crystal & symmetry & case & functional & conduction-band effective mass [m_0] \\
\hline
orthorhombic K2 Nb1 O6 Ta1 & Imm2 & - & GLLB-SC & 0.60 \\
tetragonal Cu4 F4 O1 S1 Se2 Sr4 & I4mm & - & AM05 & 0.30 \\
orthorhombic Br3 Na1 Sn1 & Cmc2$_1$ & free-standing 2D crystal, 1 layer & rVV10 & 0.39 \\
orthorhombic Ag1 Hf1 In1 S3 & Cmcm & - & rMS-RPBEl & 0.36 \\